DFT results

1. Ni$_{4}$GaAl$_{3}$ in Im-3m, cubic: r²SCAN net magnetic moment μ 0.0 Bohr magnetons per atom
2. Ga8C3N4 in R-3m: r²SCAN net magnetic moment μ 0.0 Bohr magnetons per atom
3. CaMgPd in Pnma, orthorhombic: r²SCAN net magnetic moment μ 0.0 Bohr magnetons per atom
4. SiC in Pnma: HSE net magnetic moment μ 0.0 Bohr magnetons per atom
5. Nb$_{5}$WSb$_{2}$ in P4$_{2}$/nnm, tetragonal: r²SCAN net magnetic moment μ 0.0 Bohr magnetons per atom
6. Ba$_{12}$Br$_{5}$F$_{19}$ in P-62m, hexagonal: r²SCAN net magnetic moment μ 0.0 Bohr magnetons per atom
7. Lu$_{2}$PtGe$_{6}$ in C2/m, monoclinic: r²SCAN net magnetic moment μ 0.0 Bohr magnetons per atom
8. CsLa$_{7}$Ge$_{3}$Te$_{5}$ in P2$_{1}$/m, monoclinic: r²SCAN net magnetic moment μ 0.0 Bohr magnetons per atom
9. Mo$_{2}$GaB$_{2}$ in Pmmn, orthorhombic: r²SCAN net magnetic moment μ 0.0 Bohr magnetons per atom
10. half-Heusler TiNiGe in F-43m: r²SCAN+rVV10 net magnetic moment μ 0.0 Bohr magnetons per atom
11. Ir$_{5}$Si$_{4}$ in R-3m, rhombohedral: r²SCAN (remark: the magnetic order is undecided) net magnetic moment μ 0.0 Bohr magnetons per atom
12. HgSb2F12 in R-3: r²SCAN+rVV10 net magnetic moment μ 0.0 Bohr magnetons per atom